Calculated properties

Within r²SCAN, Mg2AgSn in P4/mmm, no. 123 is found to have a number of electrons in occupied 4d states per Ag atom of 9.9, a band center ε_4d − EF of occupied Ag states of -5.47 eV, a number of electrons in occupied 5s states per Sn atom of 1.8, a band center ε_5s − EF of occupied Sn states of -7.20 eV, a number of electrons in occupied 5p states per Sn atom of 3.4 and a band center ε_5p − EF of occupied Sn states of -3.11 eV. Within r²SCAN+U, RbNpWO6 in Imma, no. 74 is found to have a number of electrons in occupied 4p states per Rb atom of 6.0, a band center ε_4p − E_VBM of occupied Rb states of -10.45 eV, a number of electrons in occupied 6d states per Np atom of 1.5, a band center ε_6d − E_VBM of occupied Np states of -3.97 eV, a number of electrons in occupied 5f states per Np atom of 3.5 and a band center ε_5f − E_VBM of occupied Np states of -1.66 eV. MnRh6Sn in P4/mmm, no. 123 was studied in r²SCAN, where its number of electrons in occupied 3d states per Mn atom equals 5.5, its band center ε_3d − EF of occupied Mn states equals -2.82 eV, its number of electrons in occupied 4d states per Rh atom equals 8.3, its band center ε_4d − EF of occupied Rh states equals -2.67 eV, its number of electrons in occupied 5s states per Sn atom equals 1.3 and its band center ε_5s − EF of occupied Sn states equals -8.59 eV. Within r²SCAN, PtGe3P2 in P1, no. 1 is found to have a number of electrons in occupied 5d states per Pt atom of 8.8, a band center ε_5d − E_VBM of occupied Pt states of -4.30 eV, a number of electrons in occupied 4s states per Ge atom of 1.4, a band center ε_4s − E_VBM of occupied Ge states of -8.85 eV, a number of electrons in occupied 4p states per Ge atom of 2.6 and a band center ε_4p − E_VBM of occupied Ge states of -4.08 eV.